Simulation summary

## YTiRh2 intermetallic in No. 123
vdW-DF-cx results
density of states within about 0.2 eV of the Fermi level: 0.855 states/eV per atom
mean Fermi velocity: 3.039 10⁵ m/s

## InAl3P2SbAs in No. 38
rVV10 results
lowest optical phonon at the zone centre (negative if imaginary): 31.34 cm⁻¹

## Zn2STe in R3m, +3% biaxial strain in the (10-10) plane
DFT-r2SCAN results
lattice constant c: 20.58 Å
density: 4.853 g/cm³
mean distance to the nearest neighbour: 2.436 Å
shortest distance from Zn to its first shell of neighbours: 2.361 Å
longest distance from Zn to its first shell of neighbours: 2.694 Å
strain normal to the (10-10) plane: -2.147 %

## TeAsCl in P63mc
rVV10 results
electron effective mass: 0.21 m_e